DFT results

Crystal & Space group & Case & Functional & Remark & Result \\
\hline
Au & Fm-3m, #225 & freestanding 0.99-nm-diameter nanowire oriented along the [111] direction, 31 atoms per repeat & PBEsol on rescaled r2SCAN geometries & this method missed its lab check on elements' work functions & work function 4.93 eV \\
CO(ads) on Ru(0001) & - & 1.02 nm² cell & rev-vdW-DF2 & - & work function (7.9 per nm²) 6.34 eV; mean Bader charge per adsorbate (7.9 per nm²) -0.21 e; work function (9.8 per nm²) 6.91 eV; mean Bader charge per adsorbate (9.8 per nm²) -0.28 e; work function (11.8 per nm²) 7.05 eV; mean Bader charge per adsorbate (11.8 per nm²) -0.26 e \\
NiAl & Pm-3m, #221 & free-standing (100) slab, 1.29 nm thick,, 9 atomic layers, both faces Al-terminated, with 6.1 O atoms/nm² adsorbed in an ordered layer on the top face & PBEsol on rescaled r2SCAN geometries & this method missed its lab check on elements' work functions & work function (mean of the top and bottom faces) 4.70 eV \\
an adlayer of SiH3 on Si-terminated ZrSi2(021) (axes c < a < b) & - & 0.92 nm² cell & rev-vdW-DF2 & - & work function (1.1 per nm²) 4.66 eV; mean Bader charge per adsorbate (1.1 per nm²) -0.16 e; work function (2.2 per nm²) 4.41 eV; mean Bader charge per adsorbate (2.2 per nm²) -0.18 e; work function (3.3 per nm²) 4.32 eV; mean Bader charge per adsorbate (3.3 per nm²) -0.19 e \\
molybdenum (100) surface, bare before adsorption, with 2.5 × 10¹⁴ N atoms/cm² adsorbed & - & 0.79 nm² cell & rev-vdW-DF2//r2SCAN+rVV10 & r2SCAN+rVV10 missed its lab check on level shifts; r2SCAN+rVV10's magnetism here may be an artefact & work function 4.11 eV; change in work function from the unmodified surface -0.25 eV \\
NbSi$_2$ & P6$_2$22, #180 & free-standing (0001) slab, 0.22 nm thick,, 1 atomic layer & r2SCAN & this method missed its lab check on elements' work functions; magnetic here, unlike the bulk, perhaps spuriously & work function 4.03 eV \\
SiF(ads) on Rh(211) & - & 1.07 nm² cell & rev-vdW-DF2 & - & work function (0.9 per nm²) 5.40 eV; mean Bader charge per adsorbate (0.9 per nm²) 0.59 e; work function (3.7 per nm²) 5.96 eV; mean Bader charge per adsorbate (3.7 per nm²) 0.64 e; work function (5.6 per nm²) 6.16 eV; mean Bader charge per adsorbate (5.6 per nm²) 0.67 e \\
1,5-cyclooctadiene (cod) adlayer on Ir(211) & - & 1.82 nm² cell, cod: 1,5-cyclooctadiene & rev-vdW-DF2 & - & work function (0.5 per nm²) 4.80 eV; mean Bader charge per adsorbate (0.5 per nm²) 0.01 e; work function (1.1 per nm²) 4.32 eV; mean Bader charge per adsorbate (1.1 per nm²) -0.06 e; work function (1.6 per nm²) 4.01 eV; mean Bader charge per adsorbate (1.6 per nm²) -0.15 e \\
one Ga atom on a suspended graphene membrane with two adjacent carbon atoms missing & - & where it lands, in a periodic sheet of 70 atoms & r2SCAN+rVV10 & - & work function (on the atom's side) 4.32 eV \\
an adlayer of CO on Mo/Si-terminated tetragonal MoSi2(110) & - & 1.25 nm² cell & rev-vdW-DF2 & - & work function (0.8 per nm²) 4.74 eV; mean Bader charge per adsorbate (0.8 per nm²) -0.36 e; work function (2.4 per nm²) 5.21 eV; mean Bader charge per adsorbate (2.4 per nm²) -0.34 e; work function (5.6 per nm²) 5.86 eV; mean Bader charge per adsorbate (5.6 per nm²) -0.32 e \\
Ir grown pseudomorphically on Pd(100) & - & 1 monolayer & r2SCAN+rVV10 & the program warned about an electronic state; the slab's magnetism may be an artefact & work function 5.88 eV; shortest distance from the first layer to substrate Pd 2.67 Å; Bader charge per atom of the first layer -0.04 e; magnitude of the top layer's Hirshfeld spin moment per atom 0.07 μB; top layer's d-band centre relative to the Fermi level -1.84 eV \\
copper (110) surface, bare before adsorption, with 11.2 × 10¹⁴ F atoms/cm² adsorbed & - & 0.72 nm² cell & r2SCAN+rVV10 & a rebuilt layer, which a real surface needn't reach; this method missed its lab check on level shifts & work function 5.92 eV; change in work function from the unmodified surface 1.37 eV \\
pseudomorphic Cu on Ag(100) & - & 3 monolayers & r2SCAN+rVV10 & - & work function 4.32 eV; shortest distance from the first layer to substrate Ag 2.66 Å; Bader charge per atom of the first layer 0.06 e; magnitude of the top layer's Hirshfeld spin moment per atom 0.00 μB; top layer's d-band centre relative to the Fermi level -2.35 eV \\
TaN & P-6m2, #187 & free-standing (11-20) slab, 1.76 nm thick,, 12 atomic layers & RPBE on rescaled r2SCAN geometries & this method missed its lab check on elements' work functions & work function 4.15 eV \\
Ti grown pseudomorphically on Ru(0001) & - & 2 monolayers & r2SCAN+rVV10 & - & work function 4.48 eV; shortest distance from the first layer to substrate Ru 2.60 Å; magnitude of the top layer's Hirshfeld spin moment per atom 0.97 μB; top layer's d-band centre relative to the Fermi level 1.36 eV \\
MoP & P-6m2, #187 & free-standing (10-10) slab, 0.56 nm thick,, 4 atomic layers, unlike faces with the top one P-terminated & PBEsol on rescaled r2SCAN geometries & this method missed its lab check on elements' work functions & work function (mean of the top and bottom faces) 4.85 eV \\